Simulation summary

CdHgS2 (space group No. 33), ε_biax = -0.75% in the (001) plane / PET-OMat-S (machine-learned potential) / volume: 26.4 Å³/atom